Calculated properties

crystal, space group, functional, remark, formation energy [eV per atom]
Pb5SSe2Te2, I4mm, DFT (r2SCAN), -, -0.6
AgCuMgSiTe4, I-4, DFT (r2SCAN), -, -0.3
Ti2PtIn, P4/mmm, SevenNet-l3i5 (machine-learned potential), -, -0.5
KGaS3, "Cmc21, #36", DFT (PBEsol), -, -0.4
Ga3Sb2, "P-3m1, #164", DFT (r2SCAN), -, 0.1
Cu2TiSTe2, C2/m, r²SCAN+D3(BJ), doubtful: it includes the strain energy of another functional's geometry, -0.6
Hf2CB, "I41/amd, #141", hybrid DFT (HSE06), doubtful: it includes the strain energy of another functional's geometry, -0.7
TiMnCoSn, "F-43m, #216", DFT (PBEsol), -, -0.3